First-principles data

Within rev-vdW-DF2, TiHNCl(ads) on TiN(100) with N/Ti termination is found to have a nearest surface N distance from adsorbate Ti of 1.97 Å, a shortest Ti_ads–Ti_surf distance of 2.74 Å, a nearest surface Ti distance from adsorbate Cl of 2.67 Å, a nearest surface Ti distance from adsorbate H of 1.97 Å, a nearest surface Ti distance from adsorbate N of 1.89 Å and a d(Ti–Cl) in the adsorbate of 2.37 Å.